Simulation summary

## P migration in bulk Cu
r²SCAN results
remark: this method missed its lab check
E_m of the P–vacancy complex on Cu sites: 0.62 eV
migration barrier of the P interstitial or interstitialcy: 0.63 eV